Simulation summary

Sc2MnAuC (P4/mmm) (at 6 GPa) was studied in DFT-r2SCAN (remark: not the ground state), where its V/N equals 15.4 A^3/atom.
Within SevenNet-0 (machine-learned potential), Ba2PdCu (R3m) is found to have a V/N of 37.8 A^3/atom.
B7P3As2Sb2 (R3m) was studied in DFT-r2SCAN, where its V/N equals 14.0 A^3/atom.
Within DFT-r2SCAN, hexagonal C2CuHf4S (P-6m2, #187) is found to have a V/N of 15.1 A^3/atom.